First-principles data

With r²SCAN+rVV10, we obtain for monoclinic CaSe<sub>4</sub>SnSr<sub>2</sub> (#10) a formation enthalpy of -1.9 eV per atom.
Calculations on Fe3Pd (P4/mmm) with r²SCAN yield a formation enthalpy of 0.0 eV per atom.
With r²SCAN+rVV10, we obtain for Cs6PoCl4 (Cmcm) a formation enthalpy of -2.0 eV per atom.
With r²SCAN+rVV10, we obtain for triclinic C<sub>16</sub>H<sub>24</sub>Mn<sub>3</sub>N<sub>22</sub>O<sub>10</sub> (#2) a formation enthalpy of -0.3 eV per atom.
With r²SCAN, we obtain for cubic FeIrMnSi (#216) a formation enthalpy of -0.4 eV per atom.
With r²SCAN, we obtain for Pt5TlSi (P4/mmm) a formation enthalpy of -0.4 eV per atom.
With r²SCAN, we obtain for Na4UO2(CO3)3 (P-3c1) a formation enthalpy of -2.2 eV per atom.
With r²SCAN, we obtain for cubic Bi<sub>6</sub>Rh<sub>7</sub>Y<sub>4</sub> (#229) a formation enthalpy of -0.6 eV per atom.
Calculations on monoclinic Au<sub>4</sub>SbSn (#12) with r²SCAN yield a formation enthalpy of 0.0 eV per atom.
With r²SCAN, we obtain for orthorhombic Ni<sub>2</sub>Pt<sub>3</sub>Ru (#65) a formation enthalpy of -0.1 eV per atom.
Experiment gives CuSeO3·2H2O (P212121) a formation enthalpy of -998.6 kJ/mol for CuSeO3(H2O)2, or -0.94089 eV/atom (single crystal, 298.15 K, reaction calorimetry). With r²SCAN+U, we obtain for orthorhombic CuSeO<sub>3</sub>·2H<sub>2</sub>O (#19) a formation enthalpy of -1.0 eV per atom.
Calculations on L21 Au₂InTb with r²SCAN yield a formation enthalpy of -0.8 eV per atom.
Calculations on tetragonal CeCu₂GdO₂S₂ (P4mm) with r²SCAN yield a formation enthalpy of -2.2 eV per atom.
Calculations on monoclinic O<sub>6</sub>SbScYb<sub>2</sub> (#14) with r²SCAN yield a formation enthalpy of -2.9 eV per atom.
With r²SCAN, we obtain for triclinic CsH<sub>3</sub>O<sub>6</sub>Se<sub>2</sub> (#1) a formation enthalpy of -1.1 eV per atom.
With r²SCAN+rVV10, we obtain for monoclinic Na₂PrSmSe₄ (P2/m, monoclinic) a formation enthalpy of -2.0 eV per atom.